Simulation summary

r2SCAN ΔSCF on r2SCAN+rVV10 geometries predicts that a surface Hf atom (bonded to 6 O, and to I of the adsorbate; 1.5 Å below the adsorbate-free surface's top heavy atom) beside the adsorbed product of the step O-HfI3* + H2O → O-HfI2(OH)* + HI (earlier: HfI4 binds at O-H and loses I as HI) on hydroxylated monoclinic HfO2(-111), with 2.3 terminal OH and 2.3 bridging OH per nm² (coverage 0.76 per nm²) (remark: its lab check passed, but had no case like this; its calibration, in a metal, may not carry over; the product may have lower forms; less sure for a transition metal in a compound) has a Hf 4f7/2 binding energy (referenced to the vacuum level of the adsorbate-free surface, calibrated to one measured line) of 21.60 eV.